Simulation summary

- silver selenide in No. 63: r2SCAN calculated bandgap 0.0 eV; vs experimental value: Ag2Se (orthorhombic, P212121): band gap = 0.15 eV
- PdS2 in Pnnm: r2SCAN hyperbolic spectral bandwidth Δ(ħω) 0.00 eV, average imaginary part of the interband relative permittivity (800–2500 nm) 22
- Y$_{5}$Se$_{6}$ in No. 12: r²SCAN+rVV10 electron occupation of the 4d subshell per yttrium atom 2.1, electron occupation of the 4p subshell per selenium atom 4.6, centroid of the occupied Se 4p PDOS (E$_{F}$ = 0) -4.59 eV
- Na2SrNpF8 in I-4m2: r²SCAN shifted to the HSE06 gap direct optical absorption onset E$_{onset}$ at 1 μm⁻¹ 6.98 eV, calculated excess of the optical onset over the energy gap 2.86 eV, direct optical absorption onset E$_{onset}$ at 10 μm⁻¹ 7.16 eV, α$_{direct}$ at λ = 589 nm 0.00 per μm, ideal PCE at 0.5 μm absorber thickness (direct transitions only) 0.0 %
- NaYCdF6 in P3: r2SCAN ΔE(VB1–VB2) 0.00 eV
- Li$_{4}$PbTiO$_{6}$ in No. 5: r²SCAN shifted to the HSE06 gap refractive index at 589 nm normal to the ab plane 2.05, n$_{b}$(589 nm) 2.20, real part of the refractive index for E ∥ a at 589 nm 2.20
- RaMg$_{2}$Se$_{3}$ in No. 71: r²SCAN+rVV10 m$_{h}$* (∥ b) 0.25 mₑ, c-axis hole effective mass 0.72 mₑ, m*$_{h}$,a 1.1 mₑ
- CH6ClN2NaO2 in Pmn21: r²SCAN + SOC spin-orbit-induced spin splitting in the valence band 0.00 meV, spin splitting of the conduction band 0.00 meV
- RhAsP in No. 4: r2SCAN cell volume per atom 16 Å3/atom
- Rb2AgAuCl6 in I4/mmm: r²SCAN+rVV10 zz component of the Rb electric-field-gradient tensor in its principal axis system 1.04 ×10²¹ V/m², EFG asymmetry parameter η at the Rb site 0.00, absolute value of eQV_zz/h at the rubidium nucleus 3.36 MHz, highest pure quadrupole resonance frequency of rubidium 1.68 MHz, zz component of the Ag electric-field-gradient tensor in its principal axis system -12.5 ×10²¹ V/m², EFG asymmetry parameter η at the Ag site 0.00
- Mn$_{2}$PdS$_{4}$ in No. 227: r2SCAN unscreened plasma energy of the conduction electrons 2.66 eV, lowest plasmon frequency 20.66 eV, −Re(ε)/Im(ε) at a wavelength of 633 nm 0.05, fraction of incident sunlight absorbed by an opaque specimen 53 %, daylight transmission at 10 nm thickness 43 %, average imaginary part of the interband relative permittivity (800–2500 nm) 23
- NbBi$_{2}$ in No. 140: r²SCAN+rVV10 Bader volume averaged over Nb sites 17.4 Å3, Bader volume averaged over Bi sites 27.8 Å3
- Ca3PBr3 in I4132: r²SCAN + SOC spin-orbit-induced spin splitting in the valence band 0.00 meV, spin splitting of the conduction band 0.00 meV
- Ba$_{2}$LaTaO$_{6}$ in No. 225: r2SCAN highest pure quadrupole resonance frequency of oxygen 0.384 MHz
- LaScS$_{2}$ in No. 166: r2SCAN cell volume per atom 21 Å3/atom
- HfTi$_{2}$Fe$_{4}$As$_{4}$ in No. 6: r2SCAN DOS(E$_{F}$) (with SOC) 0.40 per eV per atom
- Dy2Sn2O7 in Fd-3m: HSE06 (remark: 4f levels left out) calculated minimum vertical gap between the valence and conduction bands 4.54 eV, calculated energy gap including spin-orbit interaction 4.52 eV, calculated lowest direct bandgap including spin-orbit interaction 4.52 eV
- RbGdTeSe in No. 160: r²SCAN+rVV10 mean net atomic charge of Rb from Bader analysis 0.78 e, mean net atomic charge of Gd from Bader analysis 1.82 e, mean net atomic charge of Te from Bader analysis -1.26 e, mean net atomic charge of Se from Bader analysis -1.35 e
- C$_{12}$H$_{21}$N$_{2}$NaS in No. 2: r²SCAN+rVV10 second-order elastic constant C$_{24}$ 0.6 GPa, second-order elastic constant C$_{25}$ -1.6 GPa, second-order elastic constant C$_{26}$ 1.1 GPa, second-order elastic constant C$_{34}$ -0.3 GPa, second-order elastic constant C$_{35}$ 2.3 GPa, second-order elastic constant C$_{36}$ -0.9 GPa
- C$_{19}$H$_{14}$N$_{2}$ in No. 2: r²SCAN+rVV10 second-order elastic constant C$_{11}$ 26.0 GPa, second-order elastic constant C$_{12}$ 9.9 GPa, second-order elastic constant C$_{13}$ 10.9 GPa, second-order elastic constant C$_{22}$ 15.7 GPa, second-order elastic constant C$_{23}$ 9.8 GPa, second-order elastic constant C$_{33}$ 18.5 GPa
- IrSi$_{64}$ in No. 215: HSE06 calculated single-spin-channel band gap 0.58 eV
- C20H18CdN2O10 in P-1: r²SCAN+rVV10 distance between the nearest hydrogen and oxygen atoms 0.99 Å, distance between the nearest nitrogen and hydrogen atoms 1.05 Å, distance between the nearest hydrogen and carbon atoms 1.08 Å, distance between the nearest carbon and oxygen atoms 1.24 Å, shortest C–C bond length 1.37 Å, distance between the nearest cadmium and oxygen atoms 2.26 Å
- BaZr2S4 in Cmcm: r2SCAN unscreened plasma energy of the conduction electrons 1.82 eV, minimum unscreened ħω_p over polarizations 0.97 eV, lowest plasmon frequency 12.95 eV, fraction of incident sunlight absorbed by an opaque specimen 67 %, daylight transmission at 10 nm thickness 54 %, hyperbolic spectral bandwidth Δ(ħω) 0.52 eV
- CH$_{2}$N$_{4}$ in No. 1: r²SCAN+rVV10 zz component of the C electric-field-gradient tensor in its principal axis system -2.89 ×10²¹ V/m², EFG asymmetry parameter η at the C site 0.58
- Tl$_{4}$PbPu$_{3}$O$_{12}$ in No. 229: r²SCAN+U electron occupation of the 6s subshell per thallium atom 1.8, occupied Tl 6s band center relative to the valence band maximum -2.99 eV, electron occupation of the 6p subshell per thallium atom 0.4, occupied Tl 6p band center relative to the valence band maximum -3.02 eV, electron occupation of the 6s subshell per lead atom 1.7, occupied Pb 6s band center relative to the valence band maximum -5.84 eV
- V$_{2}$SbO$_{6}$ in No. 102: r²SCAN+U shifted to the HSE06 gap refractive index n (λ → ∞) 2.40, high-frequency dielectric constant 5.77, real refractive index (589 nm) 2.39, birefringence in the long-wavelength limit 0.032, double refraction for 589 nm light 0.402, direct optical absorption onset E$_{onset}$ at 1 μm⁻¹ 1.82 eV
- CaSc$_{2}$Mg in No. 99: r2SCAN ε$_{1}$ at 633 nm -6.4, imaginary permittivity ε″ at 633 nm 16
- Y3BiSe2 in P-3m1: r²SCAN+rVV10 σ$_{abs}$/V for a small spherical nanoparticle in water at λ = 400–700 nm 21 μm²/μm³, σ$_{abs}$/V for a small spherical nanoparticle in water at λ = 700–1350 nm 14 μm²/μm³
- MnNi$_{15}$Al$_{4}$ in No. 123: r2SCAN net spin moment 0.5 μ_B/atom
- K5AuO2Br2 in Pbam: r²SCAN+rVV10 absolute value of eQV_zz/h at the bromine nucleus 11.9 MHz, highest pure quadrupole resonance frequency of bromine 6.10 MHz
- Cs$_{3}$Ac$_{2}$NpTe$_{6}$ in No. 12: r²SCAN+rVV10 distance between the nearest neptunium and tellurium atoms 3.21 Å, distance between the nearest actinium and tellurium atoms 3.33 Å, distance between the nearest cesium and tellurium atoms 3.80 Å
- NiRuAl$_{2}$ in No. 225: r2SCAN unscreened plasma energy of the conduction electrons 4.84 eV, lowest plasmon frequency 20.20 eV, −Re(ε)/Im(ε) at a wavelength of 633 nm 0.02, fraction of incident sunlight absorbed by an opaque specimen 45 %, daylight transmission at 10 nm thickness 31 %, average imaginary part of the interband relative permittivity (800–2500 nm) 27